According to PBEsol, ordered Ba0.5Sr1.5CoPdN in Fmmm, #69 (remark: doubtful: the cell and its end members may not have kept one structure) has a mixing energy relative to Sr2CoPdN and Ba2CoPdN in the P4/mmm structure of 8.707 meV per atom.